With DFT-LDA, we obtain for ordered MnS0.5Se0.5 (space group P4mm) a density of states within about 0.2 eV of the Fermi level of 0.571 states/eV per atom, a mean Fermi velocity of 2.817 10⁵ m/s, a spin polarisation near the Fermi level of 3.95 % and a largest spin moment on one atom of 1.474 μB.

Calculations on Au3Ag2Sn (space group C2/m) with GGA-PBE (remark: doubtful) yield a density of states within about 0.2 eV of the Fermi level of 0.251 states/eV per atom.

With r²SCAN, we obtain for tetragonal BaFe2As2 (remark: doubtful) a density of states within about 0.2 eV of the Fermi level of 0.600 states/eV per atom.

Calculations on beta′-AgZn (space group Pm-3m) (+1% uniaxial strain along [111], other dimensions held) with WC yield a density of states within about 0.2 eV of the Fermi level of 0.252 states/eV per atom and a mean Fermi velocity of 13.99 10⁵ m/s.